1. β-platinum dioxide (Pnnm, No. 58), temperature: 600, doping: 21: DFT-r2SCAN dual-sign Seebeck coefficient at 600 K 85 uV/K
2. tetragonal AcSbTe<sub>3</sub>Se (P4mm, No. 99): r²SCAN+rVV10 E<sub>form</sub> -1.0 eV/atom
3. TiBeGe (P63/mmc): DFT-r2SCAN ρ(300 K) for 8 nm × 8 nm wire from r2SCAN 44.0 uOhm cm
4. tetragonal Pt<sub>2</sub>CuZn (P4/mmm, No. 123): phonons alone in PBEsol, at 300 K electronic mean free path ℓ at T = 300 K 21.2 nm